Computed values

Within TASK, GeTi (Imm2, orthorhombic) (in the unit cell of SnGe) is found to have a density of states within about 0.2 eV of the Fermi energy of 0.540 states/eV per atom, an electron spin polarization in an energy window around EF of 60.18 % and a maximum local spin moment of 1.458 Bohr magnetons.

C3Ge2Si5 (I-4m2, tetragonal) (-1.6% isotropic strain within the (001) plane) was studied in GFN1-xTB (tight binding), where its density of states within about 0.2 eV of the Fermi energy equals 0.074 states/eV per atom, its energy difference ΔE with respect to the unstrained lattice equals 6.297 meV per atom and its mean biaxial stress (tension positive) equals -3.858 GPa.